Calculated properties

A surface In atom (bonded to 5 O, and to N of the adsorbate; 1.0 Å below the adsorbate-free surface's top heavy atom; one of 2 alike) beside intact adsorbed Hf(NMe2)4 on adsorbate-free In2O3(111) in the bixbyite structure (adsorbate coverage of 0.56 per nm²) was studied in PBEsol ΔSCF on r²SCAN+rVV10 geometries (remark: its lab check passed, but had no case like this), where its core-level In 3d5/2 binding-energy shift (relative to the substrate's own line) equals 0.03 eV.
A surface In atom (bonded to 3 P, and to O of the adsorbate; 0.5 Å below the adsorbate-free surface's top heavy atom) beside intact adsorbed iPrOH on clean (110) surface of InP (adsorbate coverage of 0.68 per nm²) was studied in PBEsol ΔSCF on r²SCAN+rVV10 geometries (remark: its lab check passed, but had no case like this), where its core-level In 3d5/2 binding-energy shift (relative to the substrate's own line) equals 0.11 eV.